According to r2SCAN, BAs in F-43m (fully relaxed (110)[1-10] shear deformation) has a strain normal to the plane (at 1.4% shear strain) of 0.0 %, a strain normal to the plane (at 3.5% shear strain) of 0.0 %, a strain normal to the plane (at 7% shear strain) of -0.1 %, a strain normal to the plane (at 10.5% shear strain) of -0.3 %, a strain normal to the plane (at 14% shear strain) of -0.5 % and a strain normal to the plane (at 17.5% shear strain) of -1.0 %.